With DFT (r2SCAN), we obtain for Sr2SnSe3F2 (Pnma) (at 300 K) a 50% thermal conductivity accumulation frequency at 100 nm grain size of 42 cm^-1 and a 90% thermal conductivity accumulation frequency at 100 nm grain size of 213 cm^-1.
Calculations on NaCrF₄ (P2₁/c, No. 14) (at 300 K) with r²SCAN+U yield a 50% thermal conductivity accumulation frequency at 100 nm grain size of 68 cm^-1 and a 90% thermal conductivity accumulation frequency at 100 nm grain size of 399 cm^-1.
Calculations on ScTe (P6₃/mmc, No. 194) (at 600 K) with DFT (r2SCAN) yield a 50% thermal conductivity accumulation frequency at 100 nm grain size of 64 cm^-1 and a 90% thermal conductivity accumulation frequency at 100 nm grain size of 108 cm^-1.
Calculations on MgFe(CO3)2 (P-1) (at 600 K) with r²SCAN+U yield a 50% thermal conductivity accumulation frequency at 100 nm grain size of 126 cm^-1 and a 90% thermal conductivity accumulation frequency at 100 nm grain size of 276 cm^-1.
With DFT (r2SCAN), we obtain for SrGa₂S₄ (I422, No. 97) (at 300 K) a 50% thermal conductivity accumulation frequency at 100 nm grain size of 83 cm^-1 and a 90% thermal conductivity accumulation frequency at 100 nm grain size of 163 cm^-1.
With DFT (r2SCAN), we obtain for BeP₂ (P2₁/c, No. 14) (at 300 K) a 50% thermal conductivity accumulation frequency at 100 nm grain size of 142 cm^-1 and a 90% thermal conductivity accumulation frequency at 100 nm grain size of 255 cm^-1.
Calculations on ZnBeSe₂ (I-42d, No. 122) (at 600 K) with DFT (r2SCAN) yield a 50% thermal conductivity accumulation frequency at 100 nm grain size of 65 cm^-1 and a 90% thermal conductivity accumulation frequency at 100 nm grain size of 167 cm^-1.
Calculations on TlGdS2 (R-3m) (at 300 K) with r²SCAN+rVV10 yield a 50% thermal conductivity accumulation frequency at 100 nm grain size of 80 cm^-1 and a 90% thermal conductivity accumulation frequency at 100 nm grain size of 186 cm^-1.